Computed values

PBEsol predicts that intermetallic CuNiCo6Al4 (I4/mmm) (remark: doubtful: the cell and its end members may not have kept one structure) has an energy of mixing ΔE_mix (reference states: CuCo3Al2 and NiCo3Al2, both in space group P4/mmm) of 1.776 meV/atom.